## (0001)-oriented α-Al$_{2}$O$_{3}$ with its surface hydroxylated to 15.3 bridging OH per nm², Al atom (in C4H10AlO; bonded to O and C, and to 3 O of the surface) of the adsorbed product of the step O-H* + AlMe2(OiPr) → O-AlMe(OiPr)* + CH4, surface coverage 0.73 nm⁻²
r2SCAN on r2SCAN+rVV10 geometries results
remark: the product may have lower forms
ground-state QTAIM charge of Al: 2.45 e
final-state partial charge on Al from Bader analysis, including the charge of the core hole: 2.77 e
adsorbate Bader electron gain in the core-hole state (overstates charge transfer): 0.31